First-principles data

K2ZrTe3 (P21/c)
functional: r2SCAN+rVV10
CBM effective mass: 0.45 m_0

C12H4N2S2 (P-1)
functional: r2SCAN+rVV10
CBM effective mass: 2.00 m_0

B1 Na1 O3 Ra1 (C2/m)
functional: r2SCAN meta-GGA
CBM effective mass: 0.43 m_0

C28H24N2O4S2 (P-1)
functional: r2SCAN+rVV10
CBM effective mass: 4.40 m_0

RbB5O6(OH)4·2H2O (Aea2)
functional: r2SCAN+rVV10
CBM effective mass: 0.59 m_0

Ba8 Bi4 H2 O1 (I4/mmm)
functional: r2SCAN+rVV10
CBM effective mass: 0.27 m_0

Br5 Cs2 Rb3 (C2/m)
functional: r2SCAN+rVV10
CBM effective mass: 0.42 m_0

NaH2AsO4·H2O (P212121)
functional: r2SCAN meta-GGA
CBM effective mass: 0.53 m_0